Simulation summary

According to r2SCAN+U, a random alloy of Mn0.5Fe0.5SiO3 (space group P21/c) has a cell volume per atom of 11.3 Å³ per atom.
At the r2SCAN level, a substitutional C impurity at the O site paired with a substitutional Ca impurity at the Hf site (C$_{O}$–Ca$_{Hf}$) in monoclinic HfO$_{2}$ (remark: the host may rearrange around C_O–Ca_Hf(+4); the host may rearrange around C_O(+6); C_O(+6) may not be converged) shows a binding energy E$_{b}$ (C$_{O}^{6+}$ + Ca$_{Hf}^{2-}$ -> (C$_{O}$-Ca$_{Hf}$)$^{4+}$, > 0 is attractive) of 3.33 eV.
At the r2SCAN level, the (0 0 1) face of PdTa (space group P4/nmm, #129) (Pd-terminated, with Ta beneath) shows a Pd surface-atom displacement along the outward normal, referenced to the slab center of 0.00 Å.
According to r2SCAN with HSE06 band edges, B vacancy in Ba2BN2F (space group Pnma) has a no. of unpaired e⁻ (charge +3) of 0.00, a no. of unpaired e⁻ (charge +2) of 1, a no. of unpaired e⁻ (charge +1) of 2, a no. of unpaired e⁻ (charge 0) of 1, a no. of unpaired e⁻ (charge -1) of 0.00 and a no. of unpaired e⁻ (charge -2) of 1.
According to r2SCAN+rVV10 with HSE06 band edges, interstitial H (H$_{i}$) in Ba$_{3}$P$_{3}$Sn (space group P2$_{1}$/c, #14) (defect formation energy minimized over growth conditions) has a defect formation energy with E$_{F}$ halfway between the VBM and CBM of 0.96 eV.
According to PBE0, a substitutional Be impurity at the Al site paired with a substitutional Zn impurity at the Al site (Be$_{Al}$–Zn$_{Al}$) in wurtzite AlN (space group P6$_{3}$mc, #186) has a binding energy E$_{b}$ (Be$_{Al}^{0}$ + Zn$_{Al}^{1+}$ -> (Be$_{Al}$-Zn$_{Al}$)$^{1+}$, > 0 is attractive) of 0.17 eV, a binding energy E$_{b}$ (Be$_{Al}^{0}$ + Zn$_{Al}^{0}$ -> (Be$_{Al}$-Zn$_{Al}$)$^{0}$, > 0 is attractive) of 0.17 eV, a binding energy E$_{b}$ (Be$_{Al}^{0}$ + Zn$_{Al}^{1-}$ -> (Be$_{Al}$-Zn$_{Al}$)$^{1-}$, > 0 is attractive) of 0.21 eV and a binding energy E$_{b}$ (Be$_{Al}^{1-}$ + Zn$_{Al}^{1-}$ -> (Be$_{Al}$-Zn$_{Al}$)$^{2-}$, > 0 is attractive) of -0.53 eV.
According to r2SCAN+U+rVV10, SnVI4 (space group C2/m) has a nearest-neighbour bond length d(V–I) of 2.89 Å and a nearest-neighbour bond length d(Sn–I) of 3.14 Å.
According to r2SCAN with HSE06 band edges, the point defect V_Ho in Ho2Si4CN6 (space group P21/c) (Wyckoff site 4e at 0.17, 0.07, 0.91, growth conditions giving the lowest defect formation energy) has a defect formation energy with E$_{F}$ halfway between the VBM and CBM of 4.19 eV.
According to r2SCAN, the (130) surface of Ta3AlC (space group Cmcm) (ending in Al over 3 Ta) has an Al surface-atom displacement along the outward normal, referenced to the slab center of 0.25 Å.
At the r2SCAN level, the (0 1 1) face of AuCaLaPd (space group Amm2, #38) (terminated by a half-occupied layer of Ca, with Pd beneath) shows a work function of 3.01 eV.
At the HSE06 level, the (0 0 1) face of AsMgPSi (space group Cc, #9) (terminated by a half-occupied layer of MgSi, with AsP beneath, from the bulk band edges) shows an E$_{vac}$ − E$_{VBM}$ of 5.09 eV.
According to r2SCAN with HSE06 band edges, a substitutional Ho impurity at the Ca site (Ho$_{Ca}$) in baghdadite (Ca$_{3}$O$_{9}$Si$_{2}$Zr) (4e site (0.12, 0.17, 0.09)) (remark: further charges may be stable) has a N$_{unpaired}$ (excluding 4f, q = +1) of 0.00 and a N$_{unpaired}$ (excluding 4f, q = 0) of 1.